formula  symmetry  system  functional  volume [A^3/atom]
ordered GeSe0.5S1.5  Pmc21  -  DFT-LDA  19.2
CBr3F  Pnma  at 4.5 GPa  rVV10  20.8
SnTe2  P21/c  -  rev-vdW-DF2  35.4
In3Ag2Co2Sb3  P3m1  at 2 GPa  r²SCAN  20.8